Computed values

Compound	Symmetry	Case	Theory	Result
zirconium palladium nickel silicide (ZrPdNi2Si4)	Pm	+1.5% (001) biaxial strain	r2SCAN	electronic DOS in a window of about ±0.4 eV centered on the Fermi energy 0.406 states/eV per atom; elastic strain energy 3.325 meV atom⁻¹; average in-plane stress (tensile positive) 2.326 GPa
niobium vanadium oxide (NbVO4)	Pmn21	+0.75% [010] uniaxial strain	r2SCAN+rVV10	electronic DOS in a window of about ±0.4 eV centered on the Fermi energy 0.361 states/eV per atom; near-EF spin polarization 81.22 %; maximum atom-resolved spin moment 1.744 Bohr magnetons